Simulation summary

We ran DFT-PBEsol on AgCuSO4 (I-4) and found that its calculated band gap is 0.1 eV.

We ran OFR2 on K2NiF4-type Ba2ZrO4 (+1% uniaxial strain along [001]) and found that its onset of strong absorption (10 per μm) is 4.235 eV, its reflectance at 589 nm is 14.45 %, its refractive index at 589 nm is 2.226, its extinction coefficient at 589 nm is 0.000, its refractive index at 193 nm is 2.170 and its extinction coefficient at 193 nm is 1.116.